DFT results

| crystal | symmetry | method | remark | net moment [μB/atom] |
|---|---|---|---|---|
| Ni2Er7Te2 | Imm2, #44 | r2SCAN | 4f moments left out | 0.04 |
| BeRaCl4 | C2/m, #12 | r²SCAN+rVV10 | - | 0.00 |
| potassium hexafluoroprotactinate(V) (KPaF6) | Fm-3m, #225 | PBEsol | - | 0.00 |
| AuLiGe | F-43m, #216 | PBE | - | 0.00 |
| Ba2Pd2Hg | Immm | r²SCAN+rVV10 | - | 0.00 |
| Sc2Re2C3 | C2/m | r2SCAN | - | 0.00 |
| GaMgLiTeO6 | R3, #146 | HSE06 | - | 0.00 |
| Cu2CsS2 | Pnnm, #58 | r²SCAN+rVV10 | - | 0.00 |
| TlSCN | R3m | r2SCAN | - | 0.00 |
| Pd2RbCsTe4 | C222_1, #20 | r²SCAN+rVV10 | - | 0.00 |
| InCuPd4Ge | P4/mmm, #123 | r2SCAN | - | 0.00 |
| Cu2BaGe2 | I4/mmm, #139 | PBE | - | 0.00 |